DFT results

PBEsol on r²SCAN+rVV10 geometries run on free-standing brookite TiO2(100) slab with 6 cation layers, indexed on a 9.2 × 5.4 × 5.1 Å cell, with 1 H2O taken up on each face per 28 Å² cell (remark: not checked against measurements; these methods wrongly put other TiO2 phases below rutile) finished: energy above the bulk rutile polymorph (P42/mnm) plus free H2O at 0 K = 34.7 meV per cation, relative energy of the corresponding bulk phase (bulk rutile, P42/mnm, taken as zero) = -41.9 meV per cation